First-principles data

Calculations on the (11-20) surface of CuIrS2 [R-3m] (7.1 Å film) with DFT-r2SCAN yield an average nearest-neighbor distance ⟨dNN⟩ of 2.182 Å, a z_max − z_min of the slab's atomic positions of 5.158 Å and a separation of the closest pair of atoms of 2.128 Å. With DFT-r2SCAN, we obtain for the (010) surface of La8AgGa2 [C2/m] (7.7 Å film) an average nearest-neighbor distance ⟨dNN⟩ of 3.136 Å, a z_max − z_min of the slab's atomic positions of 5.389 Å and a separation of the closest pair of atoms of 3.066 Å.